First-principles data

Crystal & Symmetry & System & Method & Result \\
\hline
K4MnCl6 & R-3c & (11-20) surface & DFT (r2SCAN) & E$_{vac}$ − E$_{VBM}$ 4.99 eV \\
monoclinic KCuTiSe$_{3}$ & P2$_{1}$/m, #11 & - & hybrid DFT (HSE06) & calculated minimum vertical gap between the valence and conduction bands 0.81 eV \\
orthorhombic Mg$_{2}$Pd$_{5}$Al & Pbam, #55 & (0 4 1) slab & DFT (r2SCAN) & work function 4.42 eV \\
orthorhombic RuSn$_{4}$ & Ccce, #68 & (0 1 0) slab & DFT (PBEsol) & surface formation energy 0.69 J m-2 \\
rhombohedral MoTe$_{2}$ & R3m, #160 & - & r2SCAN's bands fitted to HSE06's (with spin-orbit coupling) & E$_{g}$ of the adopted band structure in HSE06 with spin-orbit interaction 0.87 eV \\
orthorhombic Er$_{3}$Cu$_{2}$Ga$_{3}$ & Cmcm, #63 & - & phonons alone in r2SCAN, at 300 K & electron mean free path λ at 300 K (r2SCAN) 4.6 nm \\
orthorhombic Sc$_{3}$PbS & Pnma, #62 & - & DFT (PBEsol) & room-temperature resistivity 171.1 μΩ-cm \\
tetragonal ordered InAs$_{0.5}$P$_{0.5}$ & P$\bar{4}$m2, #115 & - & DFT (r2SCAN) & formation energy per atom -0.38 eV atom⁻¹ \\
RbYAs4O12 & C2/c & - & hybrid DFT (HSE06) & calculated minimum vertical gap between the valence and conduction bands 5.23 eV \\
tetragonal Hg$_{2}$SnS$_{4}$ & I$\bar{4}$2m, #121 & - & Boltzmann equation in r2SCAN+rVV10 & proportion of κ$_{L}$ due to wave-like phonon tunnelling at 300 K (Boltzmann equation, r2SCAN) 12.94 %; ratio of largest to smallest principal lattice thermal conductivity at 300 K from the phonon Boltzmann equation at the r²SCAN level 1.30; lattice contribution to the thermal conductivity along the least conducting axis at 300 K, calculated by solving the BTE with the r²SCAN functional 0.71 W/m·K; mean relative phonon linewidth at 300 K (BTE, r2SCAN) 5.06 %; isotropically averaged lattice contribution to the thermal conductivity at 300 K (vdW-corrected r2SCAN) 0.777 W/m·K \\
tetragonal Cd$_{3}$MnTe$_{4}$ & I$\bar{4}$2m, #121 & temperature: 300 & DFT (r2SCAN) & four-phonon contribution to the total scattering rate of heat-carrying phonons at 300 K (BTE, r2SCAN) 27.3 %; MFP below which phonons contribute 50% of κ$_{lat}$ at 300 K (r²SCAN, BTE) 216.9 nm; lattice thermal conductivity enhancement on isotopic purification at 300 K (r2SCAN) 1.05 % \\
SrSn3Te4 & Pm & - & a photodiode's simulation (drift-diffusion, with HSE06's gap and carriers and r2SCAN+rVV10's spectrum) & photodetector bandwidth 5.40 GHz; η × f$_{3dB}$ 5.40 GHz; photodiode saturation current density 1075.8 A/cm²; photodiode quantum efficiency (QE) at 980 nm 100 % \\
orthorhombic Ba$_{4}$InO & Cmcm, #63 & - & vdW-DF-cx & formation energy per atom -1.06 eV atom⁻¹ \\
ZnBe2Te3 & Cc & temperature: 300 & hybrid DFT (HSE06) & κ$_{L}$ along the highest-κ$_{L}$ direction (BTE, HSE06, 300 K) 19.01 W/m·K; isotropic average of κ$_{l}$ at 300 K in the absence of isotopic disorder (HSE06 Boltzmann transport calculation) 19.57 W/m·K; 4-phonon scattering normalised by total scattering for heat-transporting modes at 300 K (phonon Boltzmann equation, HSE06 hybrid DFT) 7.2 %; κ-weighted median phonon MFP (HSE06, BTE, 300 K) 229.1 nm; HSE06 lattice thermal conductivity in the a direction at 300 K from the phonon BTE 18.88 W/m·K; lattice thermal conductivity κ$_{b}$ at 300 K from HSE06 BTE calculations 16.89 W/m·K \\
orthorhombic Bi$_{2}$SiO$_{5}$ & Cmc2$_{1}$, #36 & - & a photodiode's simulation (drift-diffusion, with HSE06's gap and AMSET on r2SCAN's bands) & η × f$_{3dB}$ 0.00 GHz; photodiode quantum efficiency (QE) at 580 nm 0.00 % \\
orthorhombic Zr$_{4}$CuO$_{2}$ & Cmcm, #63 & (0 0 1) slab & DFT (r2SCAN) & surface formation energy 1.60 J m-2 \\